DFT results

## amorphous HfO2 with 6.7 F per nm², reaction [C6H6N]H* + Ru(EtCp)2 → [C6H6N]Ru(EtCp)* + EtCpH (Ru(EtCp)2 = bis(ethylcyclopentadienyl)ruthenium) at a full inhibitor layer of aniline (bound by aniline → aniline*; 3.3 per nm²), 1.19 nm² cell
r2SCAN+rVV10 results
remark: not checked against measurements; one patch of a glass that a learned potential made; the slab has a lower form
reaction energy (from the separated reactants to the separated products): 2.83 eV

## TiN(111), with a full layer of O in the places of the next N, and H on one O in three, carrying the product of O-H* + Ru(dmbd)(CO)3 → O-Ru(CO)3(dmbd·H)*, reaction Ru(CO)3(dmbd·H)* + H2 → RuH(CO)3* + dmbd·H2, 0.93 nm² cell
optB88-vdW//r2SCAN+rVV10 results
remark: not checked against measurements; the reference surface relaxed to a lower form
reaction energy (from the separated reactants to the separated products): 0.40 eV